First-principles data

AlCsS4Si in I-4, no. 82 by r2SCAN+rVV10 → ρ 2.75 g cm⁻³, energy relative to competing phases -33 meV atom⁻¹, cohesion energy 4.36 eV per atom
scacchite (manganese(II) chloride) by r2SCAN+U+rVV10 fit to orders → magnon bandwidth W from a fit to the energies of magnetic configurations 2 meV, θ_CW (fit to energies of magnetic configurations) 9 K, spin-wave velocity (total-energy mapping) 0.2 km/s; vs measured: Curie-Weiss temperature -3.3 K (trigonal)
Ta5W4Sn in R-3m by r²SCAN → theoretical band-gap energy 0.00 eV
Cl10Mn7S2 in P-3m1, no. 164 by r2SCAN+U+rVV10 → theoretical band-gap energy 2.87 eV
Ti2Ta4Ni2Si in I4/mcm by r²SCAN → formation energy -0.38 eV per atom
4H-silicon carbide by HSE → theoretical direct band gap 4.37 eV; vs measured: SiC (3C, F-43m): smallest direct gap 6.0 eV (298 K)
K2O4Rb2Rh in C2/m, no. 12 by r²SCAN → formation energy -1.30 eV per atom
double perovskite O6SbScSr2 in P2_1/c, no. 14 by r²SCAN → ρ 5.58 g cm⁻³, energy relative to competing phases -95 meV atom⁻¹, cohesion energy 5.69 eV per atom; vs measured: O6SbScSr2 (tetragonal): density 5.49 g/cm³
cadmium chromium selenide spinel by r²SCAN → bipolar splitting energy 0.00 eV
Na3As-type potassium arsenide by HSE → theoretical direct band gap 0.71 eV, ρ 2.12 g cm⁻³, energy relative to competing phases -74 meV atom⁻¹; vs measured: density 2.14 g/cm³
Ti9O in Cm by GGA-PBE → formation energy -0.54 eV per atom
NpRh2Sn in Fm-3m, no. 225 by r²SCAN → formation energy -0.64 eV per atom
Ba3O12Os2Zr2 in Pn-3m, no. 224 by r²SCAN → max. atomic moment 1.28 μB, saturation magnetic polarisation J_s 0.00 T, energy gain of the FM state over the most stable alternative spin configuration -120.3 meV per magnetic atom
Co2HIrNb in P4_2/mmc, no. 131 by r²SCAN → max. atomic moment 0.74 μB, saturation magnetic polarisation J_s 0.21 T, absolute value of the spin polarization at E_F 58 %, energy gain of the FM state over the most stable alternative spin configuration 19.6 meV per magnetic atom
ordered Cs0.5Rb0.5BeVO4 in P-3m1, no. 164 by r2SCAN+rVV10 → formation energy -2.69 eV per atom
C2RuU2 in I4/mmm, no. 139 by r²SCAN → magnetization M 0.00 μB/atom
Hf4Li2O9 in C2/m, no. 12 by HSE → theoretical band-gap energy 4.44 eV
antimony telluroiodide in Pnma, no. 62 by HSE → theoretical direct band gap 1.62 eV
BC2LiO6 in I-42d, no. 122 by HSE → magnetization M 0.00 μB/atom
Cl4GdLi in I4_1/a, no. 88 by r2SCAN+rVV10 → formation energy -2.49 eV per atom
BaO8Sc2Si2 in R-3, no. 148 by r²SCAN → formation energy -3.35 eV per atom
CuP3Si4 in Amm2, no. 38 by r²SCAN → ρ 3.03 g cm⁻³, energy relative to competing phases 20 meV atom⁻¹, cohesion energy 4.28 eV per atom
CuF6FeRb2 in I4/mmm, no. 139 by r2SCAN+U → volume per atom 14.6 Å^3/atom
CdCuO2 in C2, no. 5 by r²SCAN → current spin polarization along the optimal direction 0.0 %, maximal altermagnetic spin-splitting energy 0.00 eV, mean altermagnetic band splitting 0.000 eV, E(lowest non-altermagnetic order) − E(lowest altermagnetic order) -4.3 meV per magnetic atom